r²SCAN+rVV10 predicts that the ferroelectric orthorhombic phase of HfO2 with 12.5% Ce on cation sites, the dopants filling neighbouring cation layers perpendicular to [100] one after another (supercell of Hf28Ce4O64, σij = 0 for all components) has a V per cation of 34.08 Å^3 and a mean polar displacement of the anions from their fluorite sites of 0.282 angstrom.

DFT (r2SCAN) gives Cl at the Σ3 (111)[1-10] symmetric tilt grain boundary in fcc Cu (one solute atom per 0.66 nm²) (remark: not checked against measurements) a segregation energy to the free surface, referenced to a substitutional solute in bulk Cu, without solute migration to another surface site after cleavage (negative favours segregation) of -3.13 eV.

scalar-relativistic r²SCAN gives an isolated pair of neutral K and I atoms (lowest electronic state found) a HOMO eigenvalue at an interatomic distance of 0.6 Å of -3.69 eV, a HOMO eigenvalue at an interatomic distance of 0.7 Å of -3.36 eV, a HOMO eigenvalue at an interatomic distance of 0.8 Å of -3.83 eV, a HOMO eigenvalue at an interatomic distance of 0.9 Å of -4.64 eV, a HOMO eigenvalue at an interatomic distance of 1 Å of -3.28 eV and a HOMO eigenvalue at an interatomic distance of 1.1 Å of -2.33 eV.

DD-PBE0 on HSE06 geometries predicts that the complex formed by an Al vacancy defect and the H interstitial (Vac_{Al}–H_{i}) in sapphire (Al2O3) (charge 0, spin 1, about C1 symmetry, nucleus: O with 3 Al at 1.87 to 1.99 Å, with the most spin) (remark: the ground state is unsure) has a ¹⁷O A_iso of -29.7 MHz, an A_dip(¹⁷O) (A∥ = A_iso + 2A_dip) of -64.8 MHz, an oxygen-17 quadrupole coupling constant (QCC) of -13.9 MHz and a Voronoi spin population of the atom of 0.842 electrons.

ωB97M-V//r²SCAN+rVV10 gives the reaction Al* + F* + HNMe2(g) → Al(NMe2)* + HF(g) at a top Al atom (originally bonded to 5 F) on surface site with coordination number 5 on α-AlF3(01-12) (surface unit cell of 1.92 nm²) (remark: not checked against measurements; a state may be metastable) an energy of reaction for ligand uptake of 1.13 eV.

DFT (r2SCAN) gives oxygen vacancy in amorphous indium–gallium oxide (In:Ga atomic ratio 2:1) (sample #1, 180 atoms) (remark: a learned potential made the glass; not checked against measurements; the RPA puts such levels lower in energy) an EC − ε(+2/0) with each charge state at its lowest-energy site of -0.69 eV.

DFT (r2SCAN) predicts that h-BN-like Ga0.75Sc0.25N with 33.3% Al substitution on the cation sublattice, layers constrained to be planar (relaxed lattice parameters and positions (zero stress), one Ga20Al16Sc12N48 SQS, no configurational averaging) has a lattice constant a of 3.410 angstrom and a c-axis lattice constant of 4.433 angstrom.

optB88-vdW//r²SCAN+rVV10 predicts that the reaction O-H* + MoCp2H2 → O-MoH(C5H5)2* + H2 (MoCp2H2 = bis(cyclopentadienyl)dihydridomolybdenum) on a-TiO2 slab with 4.1 surface OH per nm² (1.46 nm² surface unit cell) (remark: r2SCAN+rVV10 missed its lab check on barriers; one patch of a glass that a learned potential made) has a reaction barrier from the adsorbed state of 1.26 eV and a transition-state level, with the zero of energy at the separated reactants of -0.25 eV.

ωB97M-V//ωB97X-D3(BJ) predicts that gaseous V(SH) (name: (sulfanyl)vanadium) has a V 4s weight in the excess-electron MO of the relaxed anion of 76 %, a contribution from outside the free atoms' occupied shells to the extra electron's orbital in the optimised anion of 16 % and a r_rms of the extra electron's orbital in the relaxed anion of 2.6 angstrom.

ωB97M-V/C-PCM//B3LYP-D4 predicts that the aqueous cleavage of the Si-H bond of Si(BH3⁻)(SiH3)(OH)-H (a cluster model of silicon with boron) by water (3 further explicit waters, in pure water, direct path with no adduct) (remark: this method missed its lab check) has a Gibbs free energy barrier at 25 °C (largest rise from the reactants or any preceding minimum) of 152.9 kJ mol⁻¹ and a log₁₀(k_TST/s⁻¹) per bond (pure H₂O, 25 °C) of -14.0.

r²SCAN + Boltzmann transport with a constant mean free path predicts that Sc4Rh7Ge6 (Im-3m) (after r2SCAN structural relaxation) (remark: this method missed its lab check) has an apparent carrier density 1/(e·abs(⟨RH⟩)) at 295 K of 1.31 ×10²² cm⁻³ and a 295 K Hall mobility per nm of MFP of 2.25 cm²/(V s).

CCSD(T)//ωB97X-D3(BJ) predicts that the gas-phase dissociative ionization e⁻ + cyclopentanone → C5H7O⁺ (SMILES O=C1[CH]CCC1) (rearranged) + H + 2 e⁻ has a minimum energy thermochemically required for the reaction at 0 K of 11.31 eV.

RPBE + transition-state theory with r²SCAN vibrations gives the Al vacancy on Al/Cu-terminated C2/m CuAl(20-1) (ideal cut, cell with β = 125°) (remark: the same calculation in r2SCAN missed its lab check on pure metals' adatoms; a lower form of the defect may exist; another, rearranged cut of this plane is lower; this ideal face wouldn't be stable in equilibrium) a decimal logarithm of the defect diffusivity in cm²/s for surface migration along [0-10] at 300 °C of -9.0, a log₁₀ δD (surface mass transport, cm³/s, 100 °C, along [0-10], stoichiometric) of -31.3, a log₁₀ δD (surface mass transport, cm³/s, 300 °C, along [0-10], stoichiometric) of -23.7 and a log₁₀ δD (surface mass transport, cm³/s, 400 °C, along [0-10], stoichiometric) of -21.6.

DFT (r2SCAN) predicts that an extra Ru atom in organosilicate glass (SiCOH) whose bridges are one-quarter CH2 (q = 0, mean over supercells) (remark: the glass is a bond-switching model) has a Bader charge of Ru at the transition state of migration of 0.17 e, a total magnetisation at the diffusion saddle point of 1.3 Bohr magnetons, a closest-atom distance from Ru in the transition-state configuration for migration of 1.97 angstrom and an elastic strain energy of the glass network at the migration transition state of 1.21 eV.

rev-vdW-DF2 predicts that substitutional F on one Sc site 4.8 Å below the Sc-terminated ScSi(010) surface (axes c < a < b, F relaxes off the site) has a vertical offset of F above the highest atoms of the clean substrate of -3.87 angstrom, a displacement Δr of F from its nominal lattice site of 2.20 angstrom, a distance between F and the closest Sc atom of 2.16 angstrom, a distance between F and the closest Si atom of 2.53 angstrom, a net charge on fluorine (Bader partitioning) of -0.85 e and a maximum host-atom displacement of 0.22 angstrom.

ωB97M-V without VV10//ωB97X-D3(BJ) predicts that gaseous AlH(NMe2) (name: (dimethylamido)hydridoaluminium) (remark: not checked against measurements) has an average static electronic dipole polarizability of 11.1 Å^3.

HSE06 ΔSCF on r²SCAN+rVV10 geometries gives a surface O atom (bonded to 2 Si, and to Y of the adsorbate; 1.7 Å below the adsorbate-free surface's top heavy atom) beside the adsorbed product of the step Y-O-H* + HfCl4 → Y-O-HfCl3* + HCl (earlier: YCp3 binds at O-H and loses Cp as CpH, then H2O replaces the grafted group's Cp with OH, releasing CpH (twice)) on α-cristobalite SiO2(101) surface with 4.9 single silanol groups per nm² (adsorbed at a surface density of 0.61 × 10¹⁴ per cm²) (remark: its lab check passed, but had no case like this; one OH had gained or lost an atom beforehand, which the equation doesn't show; the product may have lower forms) an O 1s core ionization energy (relative to the vacuum level of the surface with no adsorbate, calibrated using one experimental peak) of 538.55 eV and an O 1s core-level shift with respect to the substrate line of 0.59 eV.

ωB97M-V//r²SCAN+rVV10 predicts that trimethyl(pyrrolidino)silane adsorbed on Si(100)-(2×1), with one H on each dimer atom (associative (non-dissociative) adsorption at 0.85 nm⁻²) (remark: not checked against measurements) has an adsorption energy E_ads (negative = exothermic) of -0.60 eV.

rev-vdW-DF2 predicts that C6* (chain) → CCCC* + C2* on Co/Si-terminated CoSi(100) (chain-C6: a chain of bare carbon atoms) (remark: this method missed its lab check; the barrier may be far too high, as the path may not begin at the reactant's lowest pose) has an activation energy from the adsorbed reactant of 0.99 eV.

r²SCAN+rVV10 predicts that zinc and tantalum co-doped zinc blende GaN, 4.17 at.% Zn and 2.08 at.% Ta on the cation sublattice (relaxed lattice parameters and positions (zero stress), one Ga45Zn2TaN48 SQS, no configurational averaging) (remark: not checked against measurements) has a lattice constant a of 4.502 angstrom.

rev-vdW-DF2 with HSE06 band edges predicts that Ti at the Mo position (TiMo) in 3R-MoS2 (chemical potentials referenced to the elemental phases) (remark: not checked against measurements) has an energy of defect formation with the Fermi level at the gap centre of -0.90 eV and a q minimizing the formation energy E_f(q) at EF = Eg/2 above the VBM of -1 e.

DFT-PBEsol gives polar orthorhombic (Pca21) Hf0.5Zr0.5O2 with Gd on 3.12% of the cation sites, Sc on 3.12% of the cation sites and compensating vacancies on 1.56% of the O sites (stress-free, one quasi-random Hf15Zr15GdScO63 cell, single domain, axis 1 the long one and 3 along the polarization as counted from fluorite) (remark: not checked against measurements) an elastic tensor component C11 of 363 GPa, an elastic tensor component C22 of 374 GPa, an elastic tensor component C33 of 371 GPa, an elastic tensor component C23 of 125 GPa, an elastic tensor component C13 of 117 GPa and an elastic tensor component C12 of 147 GPa.

PBEsol + non-self-consistent spin-orbit coupling on rescaled r²SCAN geometries predicts that a freestanding 0.68-nm-thick (110)-oriented thin film of Ir (Fm-3m) (5-atomic-layer slab, ordered O adsorption on the top side at a coverage of 9.5 × 10¹⁴ atoms/cm²) has a density of states at the Fermi energy per conductor atom of 1.28 states/(eV atom).

RPBE//rev-vdW-DF2 predicts that the elementary step AlCl3* → AlCl2* + Cl* at the Al/Sc-terminated (111) surface of Al3Sc (remark: this method puts whole depositions too far uphill) has an energy change of the surface reaction, each species adsorbed on its own of -0.23 eV.

HSE06-D3(BJ)//r²SCAN+rVV10 with a ωB97M-V cluster correction predicts that the reaction SbH3(g) → SbH2* + H* (dissociative adsorption) at the two atoms of one dimer (bare Ge and bare Ge) on otherwise H-covered Ge(001)-2×1 (2.56 nm² cell) (remark: not checked against measurements) has an adsorption energy before reaction, E(adsorbed) − E(separated) of -0.86 eV and an energy of reaction, from isolated reactants to product of -2.23 eV.

DFT (r2SCAN) predicts that an O atom (bonded to 4 In; 2.80 Å from the defect) at interstitial H (charge -1; as H on metal; nearest metals In at 1.8 Å, In at 2.2 Å, In at 2.5 Å, In at 3.0 Å and In at 3.1 Å) in amorphous In-Ga oxide (In:Ga = 3:1) (remark: not checked against measurements; a learned potential made the glass; usually not the lowest form at this charge; without the cell's charged background, about 0.2 eV higher per unit of positive charge; with the core hole its sign may differ) has an initial-state O 1s core-level shift (CLS) from the mean O binding energy in the defect-free film of -0.08 eV and an initial-state O 1s core-level shift (CLS) from the same atom's binding energy in the pristine structure of -0.20 eV.

RPBE ΔSCF on r²SCAN+rVV10 geometries predicts that an F atom (bonded to C; one of 3 alike) of intact adsorbed CF3COOH on Mo(110) with half a monolayer of O adsorbed at three-fold hollows in a (2×1) pattern (adsorbed at a surface density of 0.89 × 10¹⁴ per cm²) (remark: its lab check passed, but had no case like this; at best metastable, as a reacted form is lower) has an EB(F 1s) (EF = 0, calibrated to one experimental line) of 688.16 eV.

ωB97M-V/SMD//B3LYP-D4 with no outer waters gives [Al(C5H7O2)(H2O)4]²⁺ dissolved in water (octahedral, singlet, ligand bound by 2 carbonyl O; ligand, in any protonation state: acetylacetonate) a lowest Wiberg bond order from Al to the ligand's carbonyl O of 0.44, a highest Wiberg bond order from Al to the ligand's carbonyl O of 0.45, a lowest Al–H2O bond order (Wiberg) of 0.35 and a largest Al–O(water) Wiberg bond index of 0.36.

DFT (r2SCAN) gives MoSi2-type Zr2Pd (I4/mmm) (r2SCAN structure) a mean Fermi velocity vF of 5.44 ×10⁵ m/s.

r²SCAN+rVV10//rev-vdW-DF2 predicts that CH3N(CH2)CCH2 adsorbed on the Si-terminated NiSi2(111) surface (remark: the same calculation in rev-vdW-DF2 missed its lab check) has a formation energy taking CH4(g), NH3(g) and H2(g) as reference states of 4.37 eV.

RPBE//rev-vdW-DF2 gives H2 on the mixed aluminum/cobalt-terminated CoAl (110) surface (remark: the same calculation in rev-vdW-DF2 missed its lab check; some starts fell apart, so it may be short-lived) an E_ads (negative if bound) of 0.00 eV.

rev-vdW-DF2 predicts that the reaction SiClF3* → SiF3* + Cl* on Si-terminated tetragonal MoSi2(112) has a TS Si···Cl distance (bond cleavage) of 2.20 angstrom, a magnitude of the TS imaginary frequency with the slab atoms held fixed of 72 1/cm, a net Bader charge of the adsorbate at the transition state of -0.42 e and a ZPE correction to the forward barrier of -0.03 eV.